{"formula": "BaSr3S4", "sg": "Cmmm", "xc": "r2SCAN+D4", "remark": "doubtful: it includes the strain energy of another functional's geometry", "formation energy [eV per atom]": -2.51}
{"formula": "CuAg3", "sg": "P-6m2", "xc": "r²SCAN", "volume [Å³ per atom]": 16.0}